Computed values

We ran r²SCAN on Ta3Nb2B6 (Cmmm) and found that its ε1 at 633 nm is -1.5 and its imaginary part of the dielectric function at 633 nm is 20.